{"compound": "bare Ru(0001)", "system": "band of the antisymmetric W-F stretch of F bonded to W (one mode per cell) at the reacting site after the step WF5* → WF4* + F* (earlier: WF6 dissociates at its bond to F), 1.0 nm² cell", "method": "rev-vdW-DF2", "remark": "not checked against measurements; the product may have lower forms", "integrated IR absorption intensity per cell, polarised along the surface normal [km/mol]": 1.2}
{"compound": "NO* → N* + O* on Rh(100)", "method": "rev-vdW-DF2", "remark": "not checked against measurements", "reaction energy with each species adsorbed separately [eV]": -0.97}